Computed values

crystal  symmetry  theory  remark  mixing energy relative to PbSiGe₂ and PbSiC₂ in the P4̄m2 structure [meV per atom]
orthorhombic Pb₂Si₂Ge₃C  Fmm2  optB88-vdW  doubtful: it includes the strain energy of another functional's geometry  75.49